formula	symmetry	method	heat of formation [eV atom⁻¹]
TaMoCN	Pmm2	r2SCAN meta-GGA	-0.73